Simulation summary

Task: estimate the r²SCAN+U result for CoPuF5 (space group C2/c).
Answer: nearest neighbours (Co–F) 1.98 Å and nearest neighbours (Pu–F) 2.24 Å

Q: What does r2SCAN give for Sc7Hf (space group Immm)?
A: The nearest neighbours (Sc–Sc) is 2.95 Å and the nearest neighbours (Hf–Hf) is 3.18 Å.

Task: estimate the r2SCAN result for K3Ag2HgF9 (space group C2/m).
Answer: nearest neighbours (Ag–F) 2.11 Å, nearest neighbours (Hg–F) 2.22 Å and nearest neighbours (K–F) 2.79 Å

Q: What does r2SCAN give for TaW7 (space group R-3m)?
A: The nearest neighbours (W–W) is 2.73 Å and the nearest neighbours (Ta–W) is 2.76 Å.

Task: estimate the r2SCAN result for Cu2TiSn (space group Pmmn).
Answer: nearest neighbours (Cu–Cu) 2.53 Å, nearest neighbours (Cu–Sn) 2.63 Å and nearest neighbours (Cu–Ti) 2.71 Å

Task: estimate the r²SCAN+U result for CeH2CP2O6 (space group C2/m).
Answer: nearest neighbours (H–C) 1.10 Å, nearest neighbours (P–O) 1.52 Å and nearest neighbours (Ce–O) 2.28 Å

Q: What does r2SCAN give for VPd5Al (space group P4/mmm)?
A: The nearest neighbours (Pd–Al) is 2.49 Å, the nearest neighbours (Pd–Pd) is 2.73 Å and the nearest neighbours (V–Pd) is 2.73 Å.

Q: What does r²SCAN+U give for BaTbMn2O5 (space group P4/nmm)?
A: The nearest neighbours (Mn–O) is 1.94 Å, the nearest neighbours (Tb–O) is 2.42 Å and the nearest neighbours (Ba–O) is 2.79 Å.

Q: What does r2SCAN give for TaPt3Cu (space group C2/c)?
A: The nearest neighbours (Pt–Cu) is 2.69 Å, the nearest neighbours (Ta–Pt) is 2.69 Å and the nearest neighbours (Pt–Pt) is 2.73 Å.

Q: What does r2SCAN give for La2TiPt4Sn3 (space group P-4m2)?
A: The nearest neighbours (Pt–Sn) is 2.61 Å, the nearest neighbours (Ti–Pt) is 2.65 Å and the nearest neighbours (La–Sn) is 3.44 Å.

Q: What does r2SCAN give for LaPd4Au (space group Cmmm)?
A: The nearest neighbours (Pd–Pd) is 2.68 Å, the nearest neighbours (Pd–Au) is 2.70 Å and the nearest neighbours (La–Pd) is 3.07 Å.

Task: estimate the r2SCAN result for Ca3HfZr2As6 (space group C2/m).
Answer: nearest neighbours (Hf–As) 2.74 Å, nearest neighbours (Zr–As) 2.76 Å and nearest neighbours (Ca–As) 2.94 Å